ωB97X-D3(BJ) predicts that the gas-phase protolysis TaBr5 + (CH3)3CNH2 → Ta((CH3)3CNH)Br4 + HBr has a Ta-N distance (new bond in the first product) of 1.90 Å, a Ta-N Mayer bond order (new bond in the first product) of 1.40, a Hirshfeld charge on the Ta in the first product of 0.56 e, a H-Br distance (new bond in the second product) of 1.42 Å and a H-Br Mayer bond order (new bond in the second product) of 0.99.
B3LYP-D4/C-PCM gives the second intermediate in the aqueous cleavage of the Ta-N bond of TaO(OH)2-NHTaO(OH)2 (a cluster model of the oxidised surface of a nitride of Ta) by HO2⁻ (keeping its O-O bond) (3 further explicit waters, etchant at 1 mol/L, a path on which the metal first binds the new group; at this point: with the bond whole and a new group other than water on the metal) a Ta-N distance (bond to the leaving group) of 2.239 Å.
ωB97X-D3(BJ) predicts that the product complex of the gas-phase ligand exchange Ta((CH3)3CN)(N(CH3)2)3 + BCl3 → Ta((CH3)3CN)(N(CH3)2)2Cl + BCl2N(CH3)2 (singlet state) has a Ta-N distance (bond that the reaction breaks) of 2.28 Å, a Ta-N Mayer bond order (bond that the reaction breaks) of 0.44, a B-Cl distance (bond that the reaction breaks) of 4.51 Å, a B-Cl Mayer bond order (bond that the reaction breaks) of 0.00, a Ta-Cl distance (bond that the reaction forms) of 2.38 Å and a Ta-Cl Mayer bond order (bond that the reaction forms) of 1.00.